[HSE06 on r2SCAN geometries] amorphous 1:2:1 indium-gallium-zinc oxide, O atom (neighbours Ga at 1.83 Å (which has 5 O), Ga at 1.88 Å (4 O), In at 2.14 Å (6 O); 2.69 Å from the defect) at interstitial H (charge -1; as H on metal; nearest metals Zn at 1.7 Å, Ga at 1.9 Å, Zn at 2.6 Å, Ga at 2.9 Å and In at 3.0 Å) (remark: such values missed their lab check; a learned potential made the glass; usually not the lowest form at this charge; includes a lasting rearrangement of the glass): quadrupole coupling C_Q of ¹⁷O = 3.71 MHz, field-gradient asymmetry η = 0.83
[HSE06 on r2SCAN geometries] a-In-Zn-O (cation ratio In:Zn = 1:3), O atom (bonded to 2 In and 2 Zn; 3.17 Å from the defect) at an O vacancy holding one H (charge -1; as H on metal; the missing O was bonded to 1 In and 3 Zn; nearest metals Zn at 1.5 Å, Zn at 2.0 Å, Zn at 2.1 Å, In at 2.1 Å and In at 3.5 Å) (remark: such values missed their lab check; a learned potential made the glass; it may ionize in a larger cell; metals trap two of the electrons, and in HSE06 such forms are almost never as stable as charge +1; the sign means little, as η is near 1): quadrupole coupling C_Q of ¹⁷O = 2.29 MHz